Within rVV10, HfZrPtS6 (space group P3m1) is found to have a harmonic mean of the directional hole effective masses of 0.858 mₑ, a Voigt–Reuss–Hill shear modulus of 27.88 GPa, a Young's modulus (Voigt–Reuss–Hill average) of 68.92 GPa, an elastic constant C11 of 148.7 GPa and an elastic constant C12 of 34.49 GPa.
Ta6CN5 (space group R32) was studied in PET-OMat-S (machine-learned potential), where its lowest ω_opt(Γ) (< 0 if imaginary) equals 136.3 cm^-1.
rhombohedral Al7 P4 Sb3 (space group R3m) was studied in HISS, where its calculated direct gap E_g,dir equals 1.517 eV.
Within AM05, trigonal Cl6 In1 Mg1 Rb1 (space group P312) (remark: doubtful: it includes the strain energy of another functional's geometry) is found to have a formation energy per atom of -1.6 eV per atom.
Within HSE06, tetragonal H1 Ta2 (space group I41/amd) is found to have a formation energy per atom of -0.2 eV per atom. When H1 Ta2 (phase not stated) is measured, the formation enthalpy is -32.6 kJ/mol (single crystal, 298 K).
tetragonal ordered Ba0.25Ca0.75Se (space group P4/mmm) was studied in AM05, where its lowest ω_opt(Γ) (< 0 if imaginary) equals 45.94 cm^-1.
Within HSEsol+SOC, Rh3Al (space group Pm-3m) is found to have an average DOS within approximately ±0.2 eV of the Fermi level of 0.540 states/eV per atom and an average v_F of 4.850 10⁵ m/s.
monoclinic S8 Sn1 Ti2 Zr1 (space group P2/m) (+1.5% biaxial strain in the (001) plane) was studied in GFN1-xTB (tight binding) (remark: doubtful: it relaxed to a cell whose proportions differ from the given one's by over 8%), where its volume per atom equals 18 Å³ per atom.
Within HSE06, monoclinic ordered Mg0.5Cd0.5O (space group C2/c) is found to have a calculated energy gap of 2.5 eV.
orthorhombic Al2 As1 In2 N2 P1 (space group Pmm2) (-1% biaxial strain in the (100) plane) was studied in HSE06, where its lowest ω_opt(Γ) (< 0 if imaginary) equals 90.03 cm^-1.
trigonal As4 Cu2 Mg2 Sr3 (space group P-3m1) was studied in LDA+SOC, where its calculated direct gap E_g,dir equals 0.544 eV.
Within r2SCAN, YNi3ZnAl (space group P2/m) is found to have an average DOS within approximately ±0.2 eV of the Fermi level of 0.647 states/eV per atom, a free-carrier plasma energy averaged over all directions of 4.824 eV and a direction-averaged ρλ of 11.09 10⁻¹⁶ Ω m².
Within PBEsol, SrCa2Cd3Se6 (space group C2) (remark: doubtful: the cell and its end members may not have kept one structure) is found to have a mixing enthalpy with respect to C2/m SrCa5Se6 and C2/m SrCd5Se6 of 24.36 meV per atom.
Within r2SCAN, Ga2Al3As4Bi (space group R3m) (remark: without LO-TO splitting) is found to have a highest optical phonon frequency at Γ of 372 cm^-1.
orthorhombic Pd2 Pt2 Zn1 (space group Immm) was studied in r²SCAN+D3(BJ), where its volume per atom equals 15 Å³ per atom.
rhombohedral ordered Mg0.5Cd0.5S (space group R3m) was studied in r2SCAN (remark: doubtful), where its c-axis lattice thermal conductivity at 300 K equals 9.106 W/m-K.
Within rVV10, Mo2PtS6 (space group C2/m) (on the lattice of Sn2PtS6) is found to have a lowest ω_opt(Γ) (< 0 if imaginary) of 76.89 cm^-1.
monoclinic Ac4 N2 O2 Se1 (space group C2/m) was studied in PBEsol, where its average distance from O to its 5 nearest neighbors equals 2.792 Å and its average distance from Se to its 5 nearest neighbors equals 3.093 Å.
Within r²SCAN+SOC, orthorhombic N2 Ru1 Ti1 V2 (space group Imm2) is found to have a formation energy per atom of -0.9 eV per atom.
monoclinic Sn1 Ti2 Zn1 (space group C2/m) was studied in r2SCAN, where its volume per atom equals 17 Å³ per atom.
Within HSE06, KZn4P2As (space group P4/mmm) is found to have a lowest ω_opt(Γ) (< 0 if imaginary) of 52.66 cm^-1.
Within PET-OMAD-S (machine-learned potential), chalcopyrite AgInSe2 (space group I-42d) is found to have a formation energy per atom of -0.4 eV per atom. In the lab, AgInSe2 (I-42d) shows a formation enthalpy of -241.8 kJ/mol.
tetragonal Ge1 Nb2 Sb2 Si1 (space group P-4m2) was studied in r2SCAN, where its basal-plane ρ_e-ph at 300 K equals 21.31 μΩ cm, its phonon-induced electrical resistivity in the c direction at 300 K equals 30.84 μΩ cm, its electron-phonon interaction constant lambda equals 0.104 and its electron MFP at 300 K equals 20.09 nm.
Within HSE06, Cs2La2SSe3 (space group P3m1) is found to have a formation energy per atom of -2.0 eV per atom.
Hg4STe3 (space group P3m1) was studied in PBEsol+D3(BJ), where its volume per atom equals 31 Å³ per atom.
SnPbGe3Si3 (space group Pm) (-1.6% biaxial strain in the (001) plane) was studied in GFN1-xTB (tight binding), where its E_strained − E_unstrained equals 3.792 meV per atom and its avg. in-plane stress (+ = tension) equals -1.413 GPa.
tetragonal La4 O8 Pd3 (space group I4/mmm) (+1.6% biaxial strain in the (001) plane) was studied in r2SCAN (remark: without LO-TO splitting), where its highest optical phonon frequency at Γ equals 535 cm^-1.
tetragonal Ge2 S1 Se2 Sn1 (space group I4mm) was studied in rev-vdW-DF2, where its volume per atom equals 24 Å³ per atom.
Within HSEsol, Ba2ScO3F (space group P4/nmm) (-0.8% uniaxial strain along [001]) is found to have a calculated energy gap of 5.0 eV.
Within r2SCAN, monoclinic ordered GaP0.5As0.5 (space group P21/m) is found to have a unit-cell parameter a of 6.797 Å, a b of 3.924 Å, a lattice constant c of 6.884 Å, a theoretical density of 4.699 g cm⁻³, a mean nearest-neighbor separation of 2.354 Å and a conventional unit-cell parameter β of 109.2 degrees.
orthorhombic In1 Mg2 Zn1 (space group Cmmm) (on the lattice of Mg2AuIn) was studied in PBEsol, where its average DOS within approximately ±0.2 eV of the Fermi level equals 0.397 states/eV per atom, its free-carrier plasma energy averaged over all directions equals 9.174 eV and its direction-averaged ρλ equals 8.069 10⁻¹⁶ Ω m².
trigonal ordered TaSe0.75S1.25 (space group P3m1) (on the lattice of Pd4Se3S5) was studied in r²SCAN+D3(BJ) (remark: doubtful: a control may not isolate what it is meant to, or may not be quite as described; without LO-TO splitting), where its highest optical phonon frequency at Γ equals 431 cm^-1.